First-principles data

InNiSn (F-43m, No. 216), neutral antisite Sn on the In sublattice, 24-atom simulation cell, with respect to the elemental phases / SCAN (remark: doubtful: it includes the strain energy of another functional's geometry) / ΔEf: 0.10 eV